First-principles data

At the hybrid DFT (HSE06) level, O-deficient site (V_O) with 2 F added, close to the a-La2O3/a-SiO2 interface (d_int = 1.8 Å (in a-La2O3, from interface #1)) (remark: one site in one model; shallow levels aren't counted; includes a wider rearrangement of the stack) shows a stable defect charge at EF − EV = 0, with EV that of a-La2O3 of 2 e and a stable defect charge for the Fermi level at the bottom of the conduction band of amorphous La2O3 of 0.00 e.